When a neutral Ta-on-Pd antisite in Ta2Nb5Pd [I4/mmm] (32-atom cell) is calculated with HISS, the density of states within about 0.4 eV of the Fermi level is 0.839 states/eV per atom.
When a nitrogen-on-sulfur substitution (N_{S}) (site 3 of 3) in ordered Cd₀.₂₅Zn₀.₇₅S₀.₇₅Te₀.₂₅ [Cm, monoclinic] (1 in 12) is calculated with r2SCAN meta-GGA, the computed widest gap near the Fermi level is 0.534 eV and the computed gap between filled and empty levels is 0.000 eV.
When a neutral vacancy on the zinc sublattice (V_{Zn}) (site 2 of 2) in ordered Mg₀.₅Zn₁.₅SiO₄ [C2, monoclinic] (28-atom cell) is calculated with DFT (PBEsol), the computed widest gap near the Fermi level is 3.182 eV and the computed gap between filled and empty levels is 0.000 eV.
We ran SevenNet-l3i5 (machine-learned potential) on the (110) surface of NbRuCu [I4mm] (9.1 Å film) and found that its surface energy is 1.9 J/m².
We ran EAM (force field) on PdAuCu₃(001) surface [C2/c, monoclinic] (6.5 Å film) and found that its surface energy is 1.4 J/m².
We ran optB86b-vdW on SrLaPd₂As₂ [Imm2, orthorhombic] (remark: doubtful: it includes the strain energy of another functional's geometry) and found that its energy of formation is -1.1 eV per atom.
When a neutral vacancy on the carbon sublattice (V_{C}) (next to 1 Ge and 3 Si) in GeSi₃C [Cm, monoclinic] (40-atom cell) is calculated with HSE03, the density of states within about 0.4 eV of the Fermi level is 0.118 states/eV per atom.
We ran DFT (PBEsol) on a tantalum-on-zirconium substitution (Ta_{Zr}) (next to 4 Al, 4 Pd and 4 Zr) in Zr₃Pd₂Al [P4/mmm, tetragonal] (1 in 12) and found that its substitution energy is 0.8 eV.
When a platinum-on-nickel substitution (Pt_{Ni}) (next to 2 Cr, 2 Fe and 8 Ni) in CrFeNi₆ [P4/mmm, tetragonal] (1 in 24) is calculated with r2SCAN meta-GGA, the substitution energy is -0.5 eV.
When GaB2As3 [Cm] is calculated with PET-OMat-S (machine-learned potential), the bulk modulus is 99 GPa.
We ran DFT (PBEsol) on TiCo₂P₂(112̄0) surface [P3̄m1, trigonal] (7.2 Å film) and found that its computed band gap is 0.0 eV.
When a bismuth-on-vanadium substitution (Bi_{V}) in shcherbinaite (vanadium pentoxide) (1 in 8) is calculated with AM05 (remark: doubtful: it includes the strain energy of another functional's geometry), the substitution energy is 6.6 eV.
When Ti₅VC₃N₃ [Pm, monoclinic] is calculated with HSE06 hybrid DFT, the density of states within about 0.4 eV of the Fermi level is 0.283 states/eV per atom.
We ran r2SCAN meta-GGA on the (110) surface of Ag9Cu [P4/m] (9.0 Å film) and found that its mean distance to the nearest neighbour is 2.778 Å, its distance between the film's outermost nuclei is 8.056 Å and its shortest distance between two atoms is 2.726 Å.
We ran vdW-DF-cx on Li₆AsPS₂Se₆ [Cm, monoclinic] (remark: doubtful) and found that its mean electron mass is 0.76 electron masses.
We ran DFT-LDA on a neutral Te vacancy (site 3 of 4) in MgCd3Se2Te2 [P3m1] (48-atom cell, from the pure elements) (remark: doubtful: it includes the strain energy of another functional's geometry) and found that its defect formation energy is 3.7 eV.
When ordered Hg₀.₆Zn₀.₄Te(010) surface [Imm2, orthorhombic] (11.2 Å film) is calculated with HSE12s, the computed smallest direct gap is 1.595 eV.
When a rhenium-on-copper substitution (Re_{Cu}) in Cu₃Sn [P6₃/mmc, hexagonal] (1 in 18) is calculated with TM, the density of states within about 0.4 eV of the Fermi level is 0.360 states/eV per atom.
We ran r2SCAN meta-GGA on the (001) surface of CrPd5Au6 [Immm] (17.9 Å film) (remark: not the ground state) and found that its work function is 5.2 eV.
We ran optB88-vdW on SrAg₂Zn₂(100) surface [P4/nmm, tetragonal] (4.5 Å film) (remark: doubtful: it includes the strain energy of another functional's geometry) and found that its surface energy is 0.8 J/m².
We ran r2SCAN meta-GGA on Ag₃In₅Sn [Cm, monoclinic] and found that its lattice constant a is 16.41 Å, its lattice constant b is 3.200 Å and its lattice constant c is 9.352 Å.
When a palladium-on-platinum substitution (Pd_{Pt}) (14-fold site) in Pt₃Ni₄Ge₄ [P3m1, trigonal] (1 in 9) is calculated with HSEsol, the density of states within about 0.4 eV of the Fermi level is 0.310 states/eV per atom.
We ran SCAN+rVV10 on AuAg₄Zn₄ [I4/mmm, tetragonal] (remark: doubtful: it includes the strain energy of another functional's geometry) and found that its energy of formation is -0.1 eV per atom.
We ran DFT (PBEsol) on a neutral vacancy on the cadmium sublattice (V_{Cd}) (site 3 of 3) in Cd₃Zn₃SSe₅ [P3m1, trigonal] (36-atom cell) (remark: doubtful) and found that its net spin moment of the cell is 0.437 μB and its largest spin moment on one atom is 0.085 μB.
When a cadmium-on-palladium substitution (Cd_{Pd}) in MoSi2-type Ti₂Pd [I4/mmm, tetragonal] (1 in 9) is calculated with HSE06 hybrid DFT, the density of states within about 0.4 eV of the Fermi level is 0.511 states/eV per atom.
When a lanthanum-on-strontium substitution (La_{Sr}) in SrIrZn₂ [R3m, rhombohedral] (1 in 8) is calculated with PET-OMat-S (machine-learned potential), the substitution energy is -0.6 eV.
We ran MGGAC on Zr₂Rh₂In(100) surface [P4/mbm, tetragonal] (7.5 Å film) and found that its density of states within about 0.2 eV of the Fermi level is 0.598 states/eV per atom.
We ran DFT-LDA on a sheet of In3Se4 and found that its density of states within about 0.4 eV of the Fermi level is 0.172 states/eV per atom.
When Pb substituting for Mg in Sr2Mg2SiGe [P4mm] (1 in 8) is calculated with r²SCAN+SOC (remark: doubtful: it includes the strain energy of another functional's geometry), the substitution energy is 1.4 eV.
When the (100) surface of HfCoSi3 [Cmmm] (7.6 Å film) is calculated with r²SCAN+rVV10, the surface energy is 2.2 J/m².
When Ca₂HFBr₂ [P4̄m2, tetragonal] is calculated with SevenNet-0+D3(BJ) (machine-learned potential), the volume is 19 Å³ per atom.
We ran r2SCAN meta-GGA on a neutral vacancy on the gallium sublattice (V_{Ga}) (site 2 of 4) in ordered In₀.₂Ga₀.₈As₀.₂Sb₀.₈ [Cm, monoclinic] (30-atom cell) (remark: doubtful) and found that its net spin moment of the cell is 0.429 μB and its largest spin moment on one atom is 0.048 μB.